According to r²SCAN+D3(BJ), WC-type MoN in P-6m2 has a density of states within about 0.4 eV of the Fermi level of 0.540 states/eV per atom. According to r2SCAN meta-GGA, a neutral Se antisite on the S site (Se<sub>S</sub>) (next to 6 Cd) in SnCd<sub>7</sub>S<sub>2</sub>Se<sub>6</sub> in P1, triclinic (32 atoms per supercell) has a theoretical gap between filled and empty levels of 0.000 eV.